Simulation summary

[HSEsol] C2N2Te3 [Pnma], +3.6% biaxial strain in the (100) plane: calculated VBM–CBM gap = 2.31 eV
[r²SCAN] Zn6SnSSe6 [R3m]: hole effective mass (harmonic mean over directions) = 2.140 mₑ
[r²SCAN] Ta5VCo10 [Immm], biaxial ε∥ = -1.5%, (001) plane (remark: doubtful: it relaxed to a cell whose proportions differ from the given one's by over 8%): cell volume per atom = 12.8 Å^3/atom
[PBEsol+DMFT] HfVSe3Te [P3m1], fixed HfTaSe3Te cell: calculated VBM–CBM gap = 0.00 eV
[HSE] Pu2Rh2In [P4/mbm], +2.4% strain along the [100] axis, no transverse cell relaxation: net spin moment = 2.03 μB/atom
[MACE-MPA-0 (machine-learned potential)] Al2SSe2 [Cc], +1% uniaxial strain along [001]: ΔE vs. the undeformed cell = 0.511 meV/atom, tension-positive uniaxial stress = 0.661 GPa
[r²SCAN0] La5AgS8 [I-4], biaxial ε∥ = -0.8%, (100) plane: calculated VBM–CBM gap = 3.42 eV
[SCAN] SrBi2NbO6 [R3]: cell volume per atom = 15.3 Å^3/atom
[PBEsol+DMFT] CoCu [P3m1]: max. long-lived d moment (PM state) = 0.769 μB, largest equal-time local magnetic moment of any d shell = 1.595 μB, m*/m_band = 2.099
[GGA-PBEsol] Ti2Mn2Rh2AlGe [P-4m2]: theoretical density = 8.162 g/cm3, nearest-neighbor distance averaged over all atoms = 2.556 Å, unit cell dimension a = 4.189 Å, lattice parameter c = 5.924 Å, mean distance between the rhodium site and the 8 closest atoms = 2.565 Å
[GGA-PBEsol] Zr2CoNiPb2 [P-4m2]: cell volume per atom = 19.5 Å^3/atom
[r²SCANh] BaSrAl4Te4Se4 [C222]: calculated lowest direct band-gap energy E_dir = 3.491 eV
[GGA-PBEsol] SrMgNiPdSi2 [Cm]: mean density of states in a window of roughly ±0.4 eV centred on EF = 0.450 states/eV per atom, energy relative to the P2/m ordering = 13.70 meV/atom
[MACE-MPA-0+D3(BJ) (machine-learned potential)] LaZrNO2 [Pmma]: cell volume per atom = 14.4 Å^3/atom
[GGA-PBEsol] Ag2GeSTe2 [Cmc21], -0.8% uniaxial strain along [100]: cell volume per atom = 26.9 Å^3/atom
[rev-vdW-DF2] KSbCl4 [C2/m]: cell volume per atom = 29.7 Å^3/atom
[PET-OMat-S (machine-learned potential)] cubic titania [Fm-3m]: incompressibility = 244 GPa; vs lab value: TiO2 (rutile, P42/mnm): bulk modulus = 215.5 GPa (adiabatic, ultrasonic)
[HISS] FeCoSi [Pnma], under 2.5 GPa (remark: doubtful: the run may have ended in a false, metastable or unconverged electronic or spin state): net spin moment = 1.24 μB/atom
[DFT-LDA] In2GaAlSb2As2 [Cm], +1.6% uniaxial strain along [001]: calculated VBM–CBM gap = 0.00 eV
[r²SCAN+D3(BJ)] C7H9NO2S [P1], +1.5% biaxial strain in the (100) plane, other dimensions held (remark: doubtful): hole effective mass (harmonic mean over directions) = 5.142 mₑ
[DFT-LDA] TaPt6Sn [P4/mmm]: mean density of states in a window of roughly ±0.2 eV centred on EF = 0.552 states/eV per atom
[SCAN0] SrCuCrS3 [Cmcm], up-up-down spin configuration (remark: doubtful: the k-mesh, or the interpolation on it, may be too coarse): ΔE relative to the FM-initialised state = 13.28 meV per Cr atom
[r²SCAN] scandium disilicide (ScSi2) [Cmcm]: unit cell dimension a = 3.739 Å, unit-cell edge length b = 14.70 Å, lattice parameter c = 3.673 Å, theoretical density = 3.328 g/cm3, nearest-neighbor distance averaged over all atoms = 2.572 Å, shortest bond length from Sc to its first coordination sphere = 2.732 Å
[MGGAC] VFeCu4 [Cmmm] (remark: doubtful): mean density of states in a window of roughly ±0.4 eV centred on EF = 0.547 states/eV per atom, largest local magnetic moment (spin contribution) = 2.444 μB